| Crystal | Symmetry | Theory | Remark | Result |
|---|---|---|---|---|
| TaMoRuCo<sub>5</sub> | No. 25 | r²SCAN-L | doubtful: it includes the strain energy of another functional's geometry | formation energy -0.06 eV atom⁻¹ |
| Ge<sub>5</sub>S<sub>2</sub>Se<sub>2</sub>Te | No. 12 | HSE06 | - | calculated minimum direct band gap 0.493 eV |